DFT results

Y2Pt3CuGe4 in P-4m2, neutral Y vacancy, 30-atom cell by r2SCAN+SOC => N(E) within ~0.4 eV of E_F 0.432 states/eV per atom
BaSrPbS4 in P2_1/m, monoclinic by GW (G₀W₀@HSE06) => median photon energy hν for optical transitions 7.237 eV
TlCuZrSe3 in Cmcm, orthorhombic, (110) face, t_film = 11.0 Å by DFT (PBEsol) => conduction band minimum below the vacuum level 4.38 eV
Au2Cu3InSn6 in P-3m1, (10-10) surface, 11.2 Å film by HSE06 hybrid DFT => work function 4.26 eV
Sc2Se3 in Fddd, orthorhombic, Si dopant on a Se site (SiSe) (site 1 of 2), 1 of 24 replaced by r2SCAN meta-GGA => theoretical largest eigenvalue gap in the neighborhood of the Fermi level 0.422 eV, theoretical E_LUMO − E_HOMO 0.422 eV; vs experimental value: undoped Sc2Se3 (Fddd): band gap = 2.13 eV
RbCo2Se2 in I4/mmm by PBEsol+DMFT => largest persistent d-electron local moment in the paramagnet 0.654 Bohr magnetons, instantaneous d-shell moment (maximum over sites) 1.582 Bohr magnetons
Mg2HgZnSe4 in I-42m, tetragonal, Sb dopant on a Mg site (SbMg), 1 of 8 replaced by DFT-LDA => theoretical largest eigenvalue gap in the neighborhood of the Fermi level 0.323 eV, theoretical E_LUMO − E_HOMO 0.000 eV
FeAgO4 in I4_1/a, tetragonal by OFR2 => N(E) within ~0.4 eV of E_F 0.503 states/eV per atom
Fe7B3 in P6_3mc, hexagonal, neutral Fe vacancy (VFe) (site 1 of 3), 40-atom host supercell, Fe-rich regime by OFR2 (remark: doubtful: it includes the strain energy of another functional's geometry) => defect formation enthalpy ΔH_f 2.55 eV
Al2SiSe in I-42d, tetragonal, P dopant on a Si site (PSi), 1 of 8 replaced by r2SCAN meta-GGA => substitutional energy -0.60 eV
Ag2HgGeS3Te in Cm by r2SCAN+D3(BJ) (remark: doubtful: the gap is so narrow that the bands may be inverted) => electron effective mass m* 0.10 m_0
AuSnSb2 in I-42d, (110) surface, 9.0 Å film by r2SCAN+D3(BJ) => conduction band minimum below the vacuum level 4.59 eV